Calculated properties

| Formula | Symmetry | Case | Theory | Remark | Result |
|---|---|---|---|---|---|
| fluorite-type SrF$_2$ | - | Ag at the Sr position (AgSr), 1/8 substitution | mBJ | - | net spin moment of the cell 1 μB; largest spin moment on one atom 0.710 μB |
| trigonal Hf$_2$SnSe$_6$ | P$\bar{3}$m1 | As at the Se position (AsSe) (site 1 of 3), 1/24 substitution | r2SCAN+D3(BJ) | doubtful | net spin moment of the cell 0.343 μB; largest spin moment on one atom 0.059 μB |
| tetragonal Li$_6$ZnO$_4$ | P4$_2$/nmc | neutral H interstitial (H$_\text{i}$), 44-site supercell | DFT (PBE) | - | net spin moment of the cell 1 μB; largest spin moment on one atom 0.150 μB |
| NaCo₅O₃F₅ | Cm | neutral oxygen vacancy (site 3 of 3), 28-atom cell | DFT (r2SCAN) | not the ground state | net spin moment of the cell 28.04 μB; largest spin moment on one atom 2.541 μB |
| BaTiO3 | Amm2 | V substituting for Ti, 1 in 6 | DFT (PBE) | - | net spin moment of the cell 1.001 μB; largest spin moment on one atom 0.836 μB |
| orthorhombic SrB$_4$S$_7$ | Pmn2$_1$ | K at the Sr position (KSr), 1/4 substitution | DFT (PBEsol) | doubtful | net spin moment of the cell 0.420 μB; largest spin moment on one atom 0.070 μB |
| trigonal SnSi$_5$C$_6$ | P3m1 | neutral missing Sn atom (VSn), 48-site supercell | vdW-DF | doubtful: the moment doesn't fit the electron count, so bands are partly filled on this k-mesh | net spin moment of the cell 1.112 μB; largest spin moment on one atom 0.538 μB |
| monoclinic Cd$_4$ZnS$_3$Se$_2$ | Cm | Cl at the S position (ClS) (site 1 of 3), 1/9 substitution | DFT (PBEsol) | doubtful | net spin moment of the cell 0.473 μB; largest spin moment on one atom 0.017 μB |
| rhombohedral Al4C3 | R-3m | neutral C vacancy (6-fold site), under +1.5% of biaxial strain in the (0001) plane, 49-atom cell | DFT (LDA) | - | net spin moment of the cell 2 μB; largest spin moment on one atom 0.218 μB |
| monoclinic AlTaO$_4$ | P2/c | Mo at the Ta position (MoTa), 1/4 substitution | DFT (PBEsol) | - | net spin moment of the cell 1 μB |
| ferroelectric LiTaO3 | R3c | neutral Ta-on-Li antisite, 40-atom cell | DFT (LDA) | doubtful: the moment doesn't fit the electron count, so bands are partly filled on this k-mesh | net spin moment of the cell 1.836 μB; largest spin moment on one atom 0.619 μB |
| rhombohedral Mn$_2$TiSnO$_6$ | R3 | Sc at the Ti position (ScTi), 1/4 substitution | DFT (r2SCAN) | - | net spin moment of the cell 0.997 μB; largest spin moment on one atom 4.154 μB |
| rhombohedral MnS | R$\bar{3}$m | Cd at the Mn position (CdMn), 1/14 substitution | optB88-vdW | - | net spin moment of the cell 5 μB; largest spin moment on one atom 4.317 μB |
| monoclinic Hf$_3$ZrO$_8$ | P2/m | neutral missing Hf atom (VHf) (site 2 of 2), 24-site supercell | DFT (PBEsol) | - | net spin moment of the cell 3.94 μB; largest spin moment on one atom 0.591 μB |
| MnNiTi₂O₆ (manganese nickel titanium oxide) | R3 | neutral manganese vacancy, 40-atom cell | DFT (PBE) | - | net spin moment of the cell 5 μB; largest spin moment on one atom 3.601 μB |
| AlGaS2Te | Imm2 | I substituting for Te (next to 2 Ga), 1 in 6 | DFT (r2SCAN) | - | net spin moment of the cell 0.999 μB; largest spin moment on one atom 0.160 μB |
| Si clathrate VIII | - | P substitutional (PSi) (site 2 of 4), doped with 2.17% phosphorus | SCAN | doubtful | net spin moment of the cell 0.001 μB; largest spin moment on one atom 0.000 μB |
| SnSiC2 | P-4m2 | neutral Si vacancy, 32-atom cell | DFT (PBEsol) | - | net spin moment of the cell 2 μB; largest spin moment on one atom 0.225 μB |
| rhombohedral Na$_3$SbSeS$_3$ | R3m | Mo at the Sb position (MoSb), 1/4 substitution | PW91 | - | net spin moment of the cell 1 μB; largest spin moment on one atom 0.729 μB |
| Ca2NH | P-3m1 | Si substituting for N, 1 in 9 | DFT (PBE) | - | net spin moment of the cell 1 μB; largest spin moment on one atom 0.282 μB |
| orthorhombic LaSeBr | Pnma | S at the Br position (SBr), doped with 25% sulfur | DFT (PBE) | - | net spin moment of the cell 0.964 μB; largest spin moment on one atom 0.349 μB |
| KNaSe | F-43m | Sr substituting for K, 25% Sr | WC | doubtful | net spin moment of the cell 0.480 μB; largest spin moment on one atom 0.014 μB |
| tetragonal HfZrSi$_2$O$_8$ | I$\bar{4}$m2 | neutral missing Si atom (VSi) (site 2 of 2), 36-site supercell | DFT (PBE) | - | net spin moment of the cell 4 μB; largest spin moment on one atom 0.699 μB |
| trigonal GaB$_2$Al$_3$N$_6$ | P31m | Hg at the B position (HgB), doped with 25% mercury | revTPSS | - | net spin moment of the cell 1 μB; largest spin moment on one atom 0.175 μB |
| rock salt CsCl | - | Te at the Cl position (TeCl), 1/16 substitution | WC | - | net spin moment of the cell 1 μB; largest spin moment on one atom 0.843 μB |
| InAl2N3 | P63mc | O substituting for N (next to 1 Al and 3 In), 1 in 18 | DFT (PBE) | doubtful | net spin moment of the cell 0.440 μB; largest spin moment on one atom 0.059 μB |
| monoclinic Bi$_4$S$_3$Te$_3$ | Cm | neutral Bi on the S site (BiS) (site 3 of 3), 30-site supercell | DFT (LDA) | doubtful | net spin moment of the cell 0.010 μB; largest spin moment on one atom 0.001 μB |
| orthorhombic TiGeSi$_2$O$_8$ | Immm | N at the O position (NO) (next to 2 Si and 1 Ti), 1/24 substitution | DFT (r2SCAN) | - | net spin moment of the cell 1 μB |
| tetragonal SrWO$_4$ | - | P at the O position (PO), 1/16 substitution | optB88-vdW | - | net spin moment of the cell 1 μB; largest spin moment on one atom 0.311 μB |
| trigonal SnPtS$_4$ | P3m1 | Ta at the Sn position (TaSn) (site 1 of 2), 1/6 substitution | DFT (LDA) | doubtful | net spin moment of the cell 0.001 μB; largest spin moment on one atom 0.000 μB |
| tetragonal GaAl$_6$BP$_8$ | P$\bar{4}$2m | neutral missing P atom (VP) (next to 3 Al and 1 Ga), 32-site supercell | DFT (LDA) | doubtful | net spin moment of the cell 0.347 μB; largest spin moment on one atom 0.132 μB |
| triclinic SiO$_2$ | P1 | As at the O position (AsO) (site 3 of 8), 1/16 substitution | DFT (PBE) | - | net spin moment of the cell 1 μB; largest spin moment on one atom 0.316 μB |